Computed values

Cd4TaNb3O14 (space group R-3m, rhombohedral) by r²SCAN -> shear modulus μ 88 GPa, elastic modulus 225 GPa
Li5Ta6Se12 (space group Cm, monoclinic) by r²SCAN -> shear modulus μ 35 GPa, elastic modulus 87 GPa
Pb3CdS4 (space group R-3m, rhombohedral) by r2SCAN+rVV10 -> shear modulus μ 27 GPa, elastic modulus 72 GPa
CsHf8N11 (space group P-3m1, trigonal) by r²SCAN -> shear modulus μ 25 GPa, elastic modulus 66 GPa
BaRh2Ge2 (space group I4/mmm, tetragonal) by r²SCAN -> shear modulus μ 43 GPa, elastic modulus 108 GPa
GdSI (space group Pmmn, orthorhombic) by r2SCAN+rVV10 -> shear modulus μ 14 GPa, elastic modulus 34 GPa
CuTi35N36 (space group P4/mmm, tetragonal) by r²SCAN -> shear modulus μ 199 GPa, elastic modulus 488 GPa
InSi24Sb8 (space group P-3m1, trigonal) by r²SCAN -> shear modulus μ 20 GPa, elastic modulus 48 GPa
MoOsB2 (space group Pmc2_1, orthorhombic) by r²SCAN -> shear modulus μ 128 GPa, elastic modulus 342 GPa
RhV7S14 (space group P-3, trigonal) by r²SCAN -> shear modulus μ 42 GPa, elastic modulus 102 GPa
Hf7TeO16 (space group P1) by r²SCAN -> shear modulus μ 95 GPa, elastic modulus 245 GPa
Ir2PtSn3 (space group P6_3/mcm, hexagonal) by r²SCAN -> shear modulus μ 58 GPa, elastic modulus 156 GPa
Ba2Pt2Al (space group Fdd2, orthorhombic) by r²SCAN -> shear modulus μ 19 GPa, elastic modulus 52 GPa
aluminum tetraoxycarbide (Al4CO4) (space group Cc, monoclinic) by r²SCAN -> shear modulus μ 77 GPa, elastic modulus 194 GPa
sodium (Na) (space group P4_2/mnm, tetragonal) by r²SCAN -> shear modulus μ 3 GPa, elastic modulus 7 GPa; vs observed: Na (bcc, Im-3m): shear modulus 2.52 GPa, Young's modulus 6.79 GPa
Mg3Co4ZnGe3Sb (space group P4/nmm) by r²SCAN -> shear modulus μ 52 GPa, elastic modulus 131 GPa
Fe2CoAs (space group F-43m, cubic) by r²SCAN -> shear modulus μ 76 GPa, elastic modulus 201 GPa
Mn9Al (space group P4/mmm) by r²SCAN -> shear modulus μ 51 GPa, elastic modulus 127 GPa
KYTiSnO6 (space group P21/c) by r2SCAN+rVV10 -> shear modulus μ 55 GPa, elastic modulus 143 GPa
Ca3V17O20 (space group R-3m, rhombohedral) by r2SCAN+U -> shear modulus μ 108 GPa, elastic modulus 267 GPa
Ti5TaPd8 (space group Pmmm, orthorhombic) by r²SCAN -> shear modulus μ 49 GPa, elastic modulus 133 GPa
Ba4Mn3Hf(PO4)8 (space group C2/m, monoclinic) by r2SCAN+U -> shear modulus μ 47 GPa, elastic modulus 116 GPa
InGa6Al5O18 (space group P3) by r²SCAN -> shear modulus μ 115 GPa, elastic modulus 296 GPa
BaLa6ThAs7O (space group P4/mmm) by r2SCAN+rVV10 -> shear modulus μ 44 GPa, elastic modulus 111 GPa